DFT results

AgLuEuTe$_3$ [Cmcm]
functional: r2SCAN+rVV10
calculated band gap: 0.32 eV

Cs$_2$MgTe$_2$O$_6$ [C2]
functional: HSE06
calculated band gap: 4.60 eV

Cu2O [Pn-3m]
functional: HSE06
calculated band gap: 2.06 eV
expt.: band gap 2.17 eV (cuprite)

KCuF2 [I41/amd]
functional: r2SCAN
calculated band gap: 2.08 eV

Cd$_2$PbF$_6$ [Immm]
functional: PBE0
calculated band gap: 5.50 eV

orthorhombic Rb2LiAsO4 [Cmc2_1, no. 36]
functional: DD-r2SCANH with spin-orbit coupling
calculated band gap: 8.08 eV

MgS$_2$O$_7$ [C2]
functional: DD-r2SCANH
calculated band gap: 11.02 eV

RbNb2O4 [Cmm2]
functional: r2SCAN
calculated band gap: 0.00 eV

Na11HgMo4F22 [P-1]
functional: r2SCAN+U
calculated band gap: 2.03 eV

CdSe$_2$O$_5$ [C2/c]
functional: PBE
calculated band gap: 2.91 eV

Cr$_2$LiRbO$_4$ [R$\bar{3}$m]
functional: r2SCAN+U
calculated band gap: 2.95 eV

CrKO$_2$F$_3$ [Pmm2]
functional: GW (G₀W₀@HSE06)
calculated band gap: 4.82 eV

In$_4$AsP$_3$ [Amm2]
functional: HSE06
calculated band gap: 1.11 eV

AlAuLa [Cmc2$_1$]
functional: r2SCAN
calculated band gap: 0.00 eV

BaSiSe$_3$ [C2/m]
functional: HSE06
calculated band gap: 2.96 eV

Bi$_2$RbF$_7$ [C2/m]
functional: DD-r2SCANH with spin-orbit coupling
calculated band gap: 7.58 eV